First-principles data

Q: What does r2SCAN give for VFe₂Ir (space group P4/mmm, tetragonal)?
A: The density is 11.47 g/cm³, the energy above competing phases is 76 meV/atom, the cohesive energy is 5.51 eV/atom and the states at Fermi level is 0.67 per eV per atom.

Task: estimate the r²SCAN+rVV10 result for InSiS (space group P3̄m1, trigonal).
Answer: volume 24 Å³ per atom

Q: What does r2SCAN give for A15 Nb₃Si (space group Pm3̄n, cubic)?
A: The shear modulus is 79 GPa and the Young's modulus is 208 GPa.

Q: What does r2SCAN give for RbSrLuTeO6 (space group F-43m)?
A: The energy of formation is -2.5 eV per atom.

Task: estimate the r²SCAN+rVV10 result for Nb₂Te₃ (space group P6₃/mmc, hexagonal).
Answer: energy of formation -0.4 eV per atom

Experiment gives LiTaO3 (R3c) a smallest direct gap of 4.9 eV (298 K).
Q: What does HSE06 give for ferroelectric LiTaO₃ (space group R3c, rhombohedral)?
A: The calculated least direct gap is 5.46 eV.

Q: What does r2SCAN give for HfGe (space group Pnma, orthorhombic) (without spin polarization)?
A: The density is 11.49 g/cm³, the cohesive energy is 5.81 eV/atom and the states at Fermi level is 0.169 per eV per atom.

Task: estimate the r2SCAN result for a (201)-oriented ZrNb₃Mn₄Si₄ surface (space group Pm, monoclinic).
Answer: surface energy 2.5 J/m²